A Hf-site vacancy (VHf) in ordered Hf₀.₅Zr₀.₅O₂ in Pc (spin magnetic moments of 0 and 1 μB in charge states 0 and -1, respectively) was studied in DD-r2SCAN (remark: the same atoms are lower as another defect; a lower electronic state was found; the carrier changes its orbital on the way; one vibration describes it poorly; from an extrapolated curve; such barriers missed their lab check, and real ones can be far lower), where its classical activation energy for electron capture at charge 0, from the CC diagram equals 0.00 eV.
Se on O's site in monoclinic ZrO2 in P21/c (on the O site with 3 Zr neighbours at a mean 2.09 Å, net spin 0 μB at charge +2 and 1 μB at charge +1, in a metastable form at charge +2) was studied in DFT-r2SCAN (remark: it has rearranged away from the named sites; one charge is never the lowest (negative U); the host also self-traps holes; such barriers missed their lab check, and real ones can be far lower), where its classical hole trapping barrier from configuration-coordinate potential energy curves, defect charge +1 before capture equals 0.00 eV and its Marcus barrier for hole capture in charge state +1 equals 0.00 eV.
Se on C's site in C in Fd-3m (net spin 0 μB at charge +2 and 1 μB at charge +1) was studied in DFT-HSE06 (remark: the carrier changes its orbital on the way; from an extrapolated curve; such barriers missed their lab check, and real ones can be far lower), where its classical activation energy for electron capture at charge +2, from the CC diagram equals 1.88 eV.
An O-site vacancy (VO) in rutile SnO₂ (spin magnetic moments of 0 and 1 μB in charge states +2 and +1, respectively) was studied in DD-r2SCAN (remark: such barriers missed their lab check, and real ones can be far lower), where its classical hole trapping barrier from configuration-coordinate potential energy curves, defect charge +1 before capture equals 0.96 eV.
A Cd substitutional on In (CdIn) in bixbyite In₂O₃ in Ia3̄ (In site in a shell of 6 O, mean radius 2.19 Å, charge states 0 and -1 with net moments of 1 μB and 0 μB respectively) was studied in DD-r2SCAN (remark: such barriers missed their lab check, and real ones can be far lower), where its classical activation energy for electron capture at charge 0, from the CC diagram equals 0.77 eV and its ΔE_b for e⁻ capture (Marcus), initial charge state 0 equals 1.06 eV.
Within DFT-HSE06, the Fe-vacancy pair (FeGa–VN) in GaN (spin magnetic moments of 4 and 3 μB in charge states 0 and -1, respectively) (remark: a real capture probably passes through an excited state; such barriers missed their lab check, and real ones can be far lower) is found to have a classical activation energy for electron capture at charge 0, from the CC diagram of 0.03 eV, a ΔE_b for e⁻ capture (Marcus), initial charge state 0 of 0.03 eV, a classical hole trapping barrier from configuration-coordinate potential energy curves, defect charge -1 before capture of 1.25 eV and a Marcus barrier for hole capture in charge state -1 of 0.92 eV.
Within DD-r2SCAN, the As-P pair (AsSi–PC) in 4H-SiC in P6₃mc (on the hexagonal site of C and the quasi-cubic site of Si, magnetic moment 0 μB at charge +2 and 1 μB at charge +1, metastable configuration at charge +2) (remark: the same atoms are lower as another defect; one charge is never the lowest (negative U); the pair isn't bound at some charges; from an extrapolated curve; such barriers missed their lab check, and real ones can be far lower) is found to have a classical activation energy for electron capture at charge +2, from the CC diagram of 0.09 eV, a ΔE_b for e⁻ capture (Marcus), initial charge state +2 of 0.02 eV and a Marcus barrier for hole capture in charge state +1 of 1.51 eV.
Within DD-r2SCAN, a Ti-site vacancy (VTi) in rutile TiO₂ in P4₂/mnm (spin magnetic moments of 1 and 0 μB in charge states -3 and -4, respectively) (remark: one charge is never the lowest (negative U); depends on the cell's size; the host also self-traps holes; from an extrapolated curve; such barriers missed their lab check, and real ones can be far lower) is found to have a classical hole trapping barrier from configuration-coordinate potential energy curves, defect charge -4 before capture of 0.20 eV and a Marcus barrier for hole capture in charge state -4 of 0.20 eV.
C on O's site next to a vacancy of O in beta-Ga2O3 in C2/m (on the O site with 4 Ga neighbours at a mean 2.01 Å and the O site with 3 Ga neighbours at a mean 1.87 Å, net spin 1 μB at charge +3 and 0 μB at charge +2) was studied in DFT-r2SCAN (remark: one charge is never the lowest (negative U); the pair isn't bound at some charges; the host also self-traps holes; such barriers missed their lab check, and real ones can be far lower), where its classical hole trapping barrier from configuration-coordinate potential energy curves, defect charge +2 before capture equals 0.12 eV.
Within DFT-HSE06, the S-O pair (S_Si–Oᵢ) in Si (spin magnetic moments of 0 and 1 μB in charge states +2 and +1, respectively) (remark: such barriers missed their lab check, and real ones can be far lower) is found to have a classical hole trapping barrier from configuration-coordinate potential energy curves, defect charge +1 before capture of 0.21 eV and a Marcus barrier for hole capture in charge state +1 of 0.11 eV.
The C-Sn pair (CO–SnHf) in baddeleyite-type HfO₂ (O site, CN = 3 (Hf), d_avg = 2.08 Å, M = 0 μB (q = +2), 1 μB (q = +1), metastable at q = +2) was studied in DFT-HSE06 (remark: a lower electronic state was found; one charge is never the lowest (negative U); such barriers missed their lab check, and real ones can be far lower), where its classical activation energy for electron capture at charge +2, from the CC diagram equals 0.88 eV and its ΔE_b for e⁻ capture (Marcus), initial charge state +2 equals 0.85 eV.
Sn on Zn's site next to interstitial H in wurtzite ZnO in P63mc (net spin 1 μB at charge +2 and 0 μB at charge +1) was studied in DD-r2SCAN (remark: one charge is never the lowest (negative U); the pair isn't bound at some charges; from an extrapolated curve; such barriers missed their lab check, and real ones can be far lower), where its classical activation energy for electron capture at charge +2, from the CC diagram equals 0.41 eV.
The Ti-H pair (Ti_Al–Hᵢ) in AlN (total magnetic moment 0 μB for q = +2 and 1 μB for q = +1, metastable configuration at q = +1) was studied in HISS (remark: one charge is never the lowest (negative U); the pair isn't bound at some charges; such barriers missed their lab check, and real ones can be far lower), where its classical activation energy for electron capture at charge +2, from the CC diagram equals 1.84 eV, its ΔE_b for e⁻ capture (Marcus), initial charge state +2 equals 1.59 eV, its classical hole trapping barrier from configuration-coordinate potential energy curves, defect charge +1 before capture equals 1.44 eV and its Marcus barrier for hole capture in charge state +1 equals 1.26 eV.
Within DFT-HSE06, an Os substitutional on Ti (OsTi) in antiferrodistortive SrTiO₃ (spin magnetic moments of 2 and 1 μB in charge states 0 and -1, respectively) (remark: the carrier changes its orbital on the way; depends on the cell's size; may include a distortion of the host itself; such barriers missed their lab check, and real ones can be far lower) is found to have a classical activation energy for electron capture at charge 0, from the CC diagram of 0.02 eV, a ΔE_b for e⁻ capture (Marcus), initial charge state 0 of 0.02 eV and a Marcus barrier for hole capture in charge state -1 of 1.63 eV.
Within DFT-HSE06, the C-Hf pair (CSi–HfSi) in beta-Si₃N₄ in P6₃/m (spin magnetic moments of 1 and 0 μB in charge states -1 and -2, respectively) (remark: it has rearranged away from the named sites; the carrier changes its orbital on the way; one vibration describes it poorly; such barriers missed their lab check, and real ones can be far lower) is found to have a classical activation energy for electron capture at charge -1, from the CC diagram of 0.04 eV, a ΔE_b for e⁻ capture (Marcus), initial charge state -1 of 0.02 eV and a Marcus barrier for hole capture in charge state -2 of 0.25 eV.